First-principles data

r²SCAN+SOC run on YZn2Ge2 [Cmcm], (110) surface, 7.8 Å film finished: work function = 4.17 eV
HSE run on MgZnSSe [Cm, monoclinic] finished: calculated widest gap near the Fermi level = 3.051 eV, calculated gap between filled and empty levels = 3.051 eV